DFT results

amorphous In-Ga oxide (In:Ga = 2:1), In atom (bonded to 5 O; 3.42 Å from the defect) at interstitial H (charge +1; as a hydroxyl; nearest metals Ga at 2.3 Å, In at 2.4 Å, Ga at 2.6 Å, In at 3.0 Å and In at 3.4 Å) by r2SCAN (remark: such values missed their lab check, which had only other elements; a learned potential made the glass) => quadrupole coupling C_Q of ¹¹⁵In -130 MHz, field-gradient asymmetry η 0.56